Formula	Case	Method	Remark	Result
H adatom on Ni-terminated δ-Ni2Si(100) (b < a < c setting) with 2.9 PF3 nm⁻² preadsorbed	surface cell area 1.05 nm²	r2SCAN+rVV10//rev-vdW-DF2	the same calculation in rev-vdW-DF2 missed its lab check on clean surfaces	E_form (ref. H2(g)) -0.39 eV; coverage-induced change in adsorption energy from the clean surface (positive if weaker) -0.05 eV
gas-phase ligand exchange Sb(N(CH3)2)3 + Zn(C2H5)2 → Sb(N(CH3)2)2(C2H5) + Zn(N(CH3)2)(C2H5)	-	ωB97X-D3(BJ)	-	298 K reaction entropy at 1 bar 16.7 J/(mol K); zero-point energy correction to the reaction enthalpy 0.8 kJ/mol
amorphous oxide of In and Zn in the atomic ratio 2:1	O atom (neighbours Zn at 1.94 Å (which has 4 O), In at 2.09 Å (6 O), In at 2.27 Å (6 O), In at 2.30 Å (6 O)), defect-free, melt-quenched sample 3, broadened by 1 eV, energy scale aligned to the experimental peak of ZnO	LAK with a full core hole on r2SCAN geometries	such values missed their lab check; a learned potential made the glass	E_onset (O K-edge, σ = 0.25 Mb) 531.58 eV; O K-edge absorption centroid position in the 528–548 eV window 538.26 eV; location of the 1st of 4 maxima in the O K-edge absorption cross-section 533.3 eV; E_peak (O K-edge XAS, 2nd of 4 peaks) 536.0 eV; O K-edge XANES peak position (peak 3 of 4) 541.1 eV; energy of the 4th of 4 peaks in the oxygen K-edge X-ray absorption spectrum 545.1 eV
gaseous IrClBr3	name: tribromochloroiridium	G0W0@ωB97X-D3(BJ)//ωB97X-D3(BJ)	not checked against measurements; a ground state's spin is unsure	BE of occupied level 13 (levels counted from the highest, degeneracies grouped) 13.8 eV; BE of occupied level 14 (levels counted from the highest, degeneracies grouped) 14.2 eV; BE of occupied level 15 (levels counted from the highest, degeneracies grouped) 14.5 eV; BE of occupied level 16 (levels counted from the highest, degeneracies grouped) 14.8 eV; BE of occupied level 17 (levels counted from the highest, degeneracies grouped) 24.4 eV; BE of occupied level 18 (levels counted from the highest, degeneracies grouped) 24.7 eV